First-principles data

* atomic Si adsorbed on Co(0001): rev-vdW-DF2 smallest bond length between Si of the adsorbate and Co of the surface 2.24 Å
* SiH₂ adsorbed on the clean Si-Co-Si-terminated CoSi₂(111) surface, coverage 0.91 per nm², intact: vdW-DF2 shortest Si_ads–Co_surf bond distance 2.33 Å